{"compound": "In2PSb", "space_group": "P1", "system": "Bi substituting for Sb (site 2 of 2), 1 in 9", "method": "DFT-HSE06", "calculated widest gap near the Fermi level [eV]": 0.440, "calculated gap between filled and empty levels [eV]": 0.440}